| Crystal | Functional | Remark | Result |
|---|---|---|---|
| non-crystalline Al₀.₅Ta₀.₅O₂ | r²SCAN+rVV10 | a learned potential made the glass | mass per unit volume 5.918 g/cm³; Young's modulus 109 GPa; mean coordination of the cations 5.09; mean bond length ⟨d⟩ 1.894 angstrom; formation energy E_f -3.09 eV/atom |
| amorphous Al69Ti24Hf7 oxide | r2SCAN | a learned potential made the glass | static relative permittivity 14.1 |
| non-crystalline La₀.₆₃Hf₀.₃₇O₁.₆₉ | r²SCAN+rVV10 | a learned potential made the glass | mass per unit volume 7.281 g/cm³; Young's modulus 94.0 GPa; mean coordination of the cations 6.50; mean bond length ⟨d⟩ 2.346 angstrom; formation energy E_f -3.74 eV/atom |
| non-crystalline Zn₀.₆₇Sn₀.₃₃Ox | r2SCAN | a learned potential made the glass | static relative permittivity 14.6 |